[r²SCAN] Mg2Cu3Zn (space group P63/mmc): imaginary part of the dielectric constant due to interband transitions at 3 eV = 7.3, imaginary part of the dielectric constant due to interband transitions at 5 eV = 3.9
[r²SCAN] Sc2HfAl9 (space group P4/mmm): electric field gradient V_zz at Sc = 0.35 ×10²¹ V/m², η_Q(Sc) = 0.00, absolute value of the nuclear quadrupole coupling constant of scandium = 1.85 MHz, highest-frequency Sc NQR line = 0.396 MHz, electric field gradient V_zz at Hf = -4.12 ×10²¹ V/m², η_Q(Hf) = 0.00
[r²SCAN] MnGa2TeS3 (space group P1): mean Mn Bader volume = 15.0 Å^3, mean Ga Bader volume = 13.9 Å^3, mean Te Bader volume = 38.9 Å^3, mean S Bader volume = 29.6 Å^3
[r2SCAN+U] CaLaCuFeO6 (space group Pc): nearest-neighbour bond length d(Fe–O) = 1.90 angstrom, nearest-neighbour bond length d(Cu–O) = 1.93 angstrom, nearest-neighbour bond length d(Ca–O) = 2.38 angstrom, nearest-neighbour bond length d(La–O) = 2.42 angstrom
[r2SCAN+U] Ge2MoO6 (space group C2/c): incompressibility = 81 GPa
[r²SCAN] CrPd5As (space group P4/mmm): DOS(E_F) = 0.53 per eV per atom
[r2SCAN+U] SrNiTi(PO4)3 (space group R3): electron occupation of the 3d subshell per nickel atom = 8.1, VBM-referenced center of mass of the occupied Ni 3d partial DOS = -2.72 eV, electron occupation of the 3d subshell per titanium atom = 1.9, VBM-referenced center of mass of the occupied Ti 3d partial DOS = -4.32 eV, electron occupation of the 3p subshell per phosphorus atom = 1.0, VBM-referenced center of mass of the occupied P 3p partial DOS = -5.29 eV
[r²SCAN] V5Al2 (space group C2/m): electron occupation of the 3d subshell per vanadium atom = 4.0, occupied V 3d band center relative to the Fermi level = -1.38 eV, electron occupation of the 3p subshell per aluminum atom = 2.5, occupied Al 3p band center relative to the Fermi level = -2.73 eV
[r²SCAN] Mn2CuAl (space group P4mm): Drude plasma energy ħΩ_p = 4.07 eV, √⟨v_F²⟩ = 4.63 ×10⁵ m/s, ρ_0λ product = 15.1 ×10⁻¹⁶ Ω m², ħω_p,min = 3.47 eV, maximum plasma frequency = 4.34 eV, ρ × λ (best axis) = 14.6 ×10⁻¹⁶ Ω m²
[r²SCAN] K5Bi2F12 (space group C2/m): calculated E_g^SOC = 0.00 eV
[r²SCAN] Sc2TiInC (space group P4/mmm): V/N = 17.4 Å3/atom
[r²SCAN] SmCdTl (space group P63/mmc): incompressibility = 62 GPa
[r²SCAN] PtAg4Au (space group C2/m): mean Pt Bader volume = 19.2 Å^3, mean Ag Bader volume = 15.8 Å^3, mean Au Bader volume = 19.0 Å^3
[r2SCAN+rVV10] Ba2CrSe4 (space group Pnma): energy above the convex hull = 69 meV/atom, crystal binding energy relative to isolated atoms = 4.33 eV/atom, D_calc = 5.21 g cm⁻³
[r2SCAN+rVV10 shifted to the HSE06 gap] AgIn5Se4S4 (space group P-42m): ordinary refractive index at 589 nm = 2.67, refractive index at 589 nm for light polarized along c = 2.88
[r²SCAN] CaLaPdGe2 (space group C2/m): first-neighbor distance r(Ge–Ge) = 2.57 angstrom, nearest-neighbour bond length d(Pd–Ge) = 2.58 angstrom, nearest-neighbour bond length d(Ca–Ge) = 3.07 angstrom, nearest-neighbour bond length d(La–Ge) = 3.11 angstrom